First-principles data

Formula; Symmetry; Method; Magnetic moment [μB/atom]
Fe₃B; Pnma; GAM; 1.71
BaFeNiP₂O₈; R3; HSE06 hybrid DFT; 0.46